Calculated properties

formula, symmetry, system, method, result, expt.
Nd3Cu2GeTaTe4S3O28, P1, -, r²SCAN+U, formation energy -1.99 eV per atom, -
PbSbTeSeI(301), Pnma, -, r²SCAN+rVV10, surface energy 0.24 J/m², -
SnO2, P21/c, "(011) surface, slab: large", the study of adsorption in HSE06+D4 (starting from r²SCAN's structures), adsorption energy of OH by HSE06+D4 1.32 eV, -
Sc4Ta2B6N3, P-3m1, (10-15) surface, r²SCAN, work function 3.62 eV, -
Mo4Be3B5(10-11), P6_3/mmc, -, LDA, surface energy 2.41 J/m², -
NiCuZn2, Fm-3m, -, r²SCAN, density 8.76 g/cm³; energy above competing phases 13 meV/atom; cohesive energy 3.04 eV/atom; states at Fermi level 0.37 per eV per atom, -
KTaB2O6, Pmn2_1, -, r²SCAN, formation energy -2.77 eV per atom, -
Ba2LaSc4In3O2, I4/mmm, -, r²SCAN, formation energy -1.35 eV per atom, -
GdLu7Mo12O48, P1, -, HSE, calculated band gap 5.00 eV, -
TlAg16Al15Te8S24, P1, -, r²SCANh, calculated band gap 2.28 eV, -
ZrNiSn half-Heusler, -, -, r²SCAN+rVV10, density 7.88 g/cm³; energy above competing phases -191 meV/atom; cohesive energy 5.56 eV/atom, "density 7.81 g/cm³ (MgAgAs type, X-ray density, X-ray powder diffraction)"
Si2O3, R-3c, -, r²SCAN, shear modulus 29 GPa; Young's modulus 70 GPa, -
Cs2La2AsS2, R-3m, -, optB86b-vdW, formation energy -1.59 eV per atom, -
Al7O10, C2/m, -, HSE, calculated least direct gap 3.14 eV, -
Pd3Ag(221), Pm-3m, -, r²SCAN, work function 4.80 eV, -
BaAuSb, P6_3/mmc, -, r²SCAN+rVV10, density 8.24 g/cm³; energy above competing phases -127 meV/atom; cohesive energy 4.01 eV/atom; states at Fermi level 0.03 per eV per atom, -